{"compound": "initially bare (110) surface of rutile TiO2 after exchanging 7.8 oxygen atoms per square nanometer for 2 fluorine atoms apiece", "system": "removal of one surface atom as TiF4(g), 1.15 nm² cell", "method": "r2SCAN+rVV10", "remark": "not checked against measurements; a rebuilt layer, which a real surface needn't reach; an upper bound; sensitive to the slab's thickness", "E_rem, lowest value among the sites found, any ligands sourced from the surface [eV]": 4.04}
{"compound": "reaction TaCp(CO)4(g) + 3/2 [AlCl3]2(g) + 5 H2(g) → Al3Ta(s) + CpH(g) + 4 CO(g) + 9 HCl(g)", "method": "ωB97M(2) with measured sublimation enthalpies and rev-vdW-DF2's formation energy of the solid", "remark": "the same calculation in ωB97M-V missed its lab check", "reaction enthalpy ΔH at T = 298 K [eV]": 13.06}
{"compound": "pre-reaction complex of the gas-phase oxidative addition W(CO)5 + CH3CH2I → W(C2H5)I(CO)5", "system": "singlet", "method": "PW6B95-D3(BJ)//ωB97X-D3(BJ)", "remark": "not checked against measurements", "enthalpy at 298 K with respect to the infinitely separated reactants [kJ mol⁻¹]": -107.9}
{"compound": "aqueous half-reaction [Cu(H3SiO4)(H2O)5]⁺ + e⁻ ⇌ [Cu(H3SiO4)(H2O)] + 4 H2O", "system": "ligand, in any protonation state: silicate", "method": "ωB97M-V/SMD//B3LYP-D4 with no outer waters and a literature proton hydration energy", "remark": "this method missed its lab check; the method's mean absolute error on like measurements is 0.49 V", "standard electrode potential relative to the standard hydrogen electrode (SHE) [V]": 0.70}
{"compound": "fluorinated monoclinic HfO2(001), with 7.6 bridging F per nm²", "system": "surface Hf atom (bonded to 4 O and 2 F; 1.1 Å below the surface's top heavy atom; one of 4 alike)", "method": "r2SCAN+rVV10", "remark": "one of several forms of this termination; the surface is metastable, as it has a lower form", "minimum bond distance r_min(Hf–O) [Å]": 1.92, "largest bond length d(Hf–O) [Å]": 2.16, "minimum bond distance r_min(Hf–F) [Å]": 2.09, "largest bond length d(Hf–F) [Å]": 2.12}
{"compound": "vapor-phase abstraction reaction of AlH(CH3)2 with hydrogen atoms producing Al(CH3)2 and H2", "method": "ωB97M-V//ωB97X-D3(BJ)", "transmission coefficient κ (Eckart tunneling, highest TS, 100 °C)": 1, "transmission coefficient κ (Eckart tunneling, highest TS, 200 °C)": 1, "transmission coefficient κ (Eckart tunneling, highest TS, 300 °C)": 1, "transmission coefficient κ (Eckart tunneling, highest TS, 400 °C)": 1}
{"compound": "clean (001) surface of C54-TiSi2", "system": "MoO2Cl2 adsorbed on a full inhibitor layer of acetic acid (bound by AcOH → C2H3O2* + H*; 3.2 per nm²), 1.57 nm² cell, gas at 10 Pa", "method": "transition-state theory on rev-vdW-DF2//r2SCAN+rVV10", "remark": "not checked against measurements; the slab has a lower form; with estimated vibrations", "lg θ_eq for molecular adsorption at 400 °C, with no reactions considered": -2.7}
{"compound": "(11-20) face of alpha-AlF3", "system": "reaction Al(CO)* + 3 F* → Al vacancy + AlF3(CO)(g) at a top Al atom (originally bonded to 5 F), 1.39 nm² cell", "method": "rev-vdW-DF2//r2SCAN+rVV10", "remark": "not checked against measurements", "energy change on desorption of the etch product [eV]": 3.63}
{"compound": "a free-standing (001) film of 6 cation layers cut from polar orthorhombic (Pca21) Hf0.5Zr0.5O2", "system": "polar axis c, Hf and Zr in alternate planes, with 4 H2O taken up on each face and 1 × (H⁺ taken off on the positive face and H⁺ added on the negative face) per 26 Å² cell", "method": "r2SCAN on r2SCAN+rVV10 geometries", "remark": "not checked against measurements; rough, as the bare film leaves this phase", "H2O adsorption energy per cell relative to the bare film (negative = favorable) [eV]": -8.516}
{"compound": "nitrogen-containing SiO2 on the (001) surface of silicon", "system": "O atom (bonded to 2 Si at 1.63 to 1.64 Å with an angle of 142°; 3.2 Å from the defect's centre; 1.7 Å into the amorphous SiO2 from the interface) at a Si dangling bond (backed by three Si, a model of the Pb1 centre) (charge 0; spin moment 1 μB; 0.6 Å into the Si from the interface) in a stack", "method": "r2SCAN ΔSCF on HSE06 geometries", "remark": "atoms' shifts narrowly missed their lab check; one small model of the interface; the mean of any spin-split line", "O 1s CLS vs. the same atom with the defect absent [eV]": -0.04}
{"compound": "Ag", "space_group": "Fm-3m", "system": "free-standing 0.48 nm diameter [110] nanowire, 3 atoms per repeat, 300 K, current along the wire", "method": "PBEsol on rescaled r2SCAN geometries", "remark": "not checked against measurements", "G_ball (ΔE_F = -0.2 eV) [G₀]": 2.94, "G_ball (ΔE_F = -0.1 eV) [G₀]": 3.00, "G_ball (ΔE_F = +0.1 eV) [G₀]": 3.00, "G_ball (ΔE_F = +0.2 eV) [G₀]": 3.00}
{"compound": "InGaZnO4 (R3m) with Ti on 6.25% of the In sites (7.7×10²⁰ cm⁻³)", "system": "crystal with Ga and Zn in separate layers, periodic array of neutral dopants, at the undoped r2SCAN lattice, no spin-orbit coupling", "method": "TASK on r2SCAN geometries", "remark": "not checked against measurements; one dopant per cell can't show mixed charge states; dopant states pin the Fermi level, so the carrier count is an estimate", "free-electron-to-donor ratio n/N_D": 0.71}